First-principles data

Task: estimate the r2SCAN result for a 2D form of TiPS3 [R-3] (2 layers) (remark: doubtful).
Answer: D(E_F) 0.247 states/eV per atom, near-E_F spin polarization -87.32 % and highest spin moment of any atom 0.765 μB

Task: estimate the r2SCAN result for BiSbSe3 [R3m] (remark: doubtful: it includes the strain energy of another functional's geometry).
Answer: formation energy -0.3 eV atom⁻¹

Task: estimate the RPBE result for a neutral As vacancy (site 6 of 7) in GaAl6As7 [Cm] (42-atom cell).
Answer: highest spin moment of any atom 0.078 μB

Task: estimate the MACE-MPA-0 (machine-learned potential) result for ordered Sc0.75In0.25N [R-3m].
Answer: V/N 12 Å³ per atom

Q: What does PBEsol give for neutral antisite Rh on the Pt sublattice in RhPtAl2 [P4/mmm] (under -2.25% of biaxial strain in the (001) plane, 32-atom cell, from the pure elements)?
A: The E_form is -0.3 eV.

Task: estimate the HSE06@PBE result for Rb substituting for Cs in rock-salt cesium fluoride [Fm-3m] (1 in 16).
Answer: calculated largest E_g near the Fermi energy 7.372 eV and calculated occupied-unoccupied gap 7.372 eV
In the lab, undoped CsF (rocksalt, Fm-3m) shows a band gap of 9.9 eV.

Task: estimate the LDA result for Cd3Mg3S4Se2 [P3m1].
Answer: formation energy -1.0 eV atom⁻¹

Q: What does PBE+D3(BJ) give for a neutral Hf monovacancy (site 1 of 2) in ordered Hf0.75Zr0.25Se2 [P-3m1] (36-atom cell) (remark: doubtful: the moment doesn't fit the electron count, so bands are partly filled on this k-mesh)?
A: The calculated occupied-unoccupied gap is 0.000 eV.

Task: estimate the PBE result for Fe substituting for Ti in ordered Hf0.5Ti0.5H2 [R-3m] (1 in 4).
Answer: mean density of states in a window of roughly ±0.4 eV centred on E_F 0.413 states/eV per atom

Task: estimate the r2SCAN+D3(BJ) result for a 2D form of CdTeMoO6 [P-42_1m] (1 layer).
Answer: hole conductivity effective mass (directional harmonic mean) 3.557 m_e

Task: estimate the PBE result for a (111)-oriented surface of fluorite-type strontium chloride [Fm-3m] (16.0 Å film).
Answer: electron affinity (EA) 2.3 eV

Q: What does PBE give for ordered WGe0.5Si0.5 [P-6m2]?
A: The mean density of states in a window of roughly ±0.2 eV centred on E_F is 0.322 states/eV per atom and the avg. Fermi velocity v_F is 4.728 10⁵ m/s.